First-principles data

* Y3Ga5TiO14 in P321, #150: DFT-HSE06 computed energy gap 4.96 eV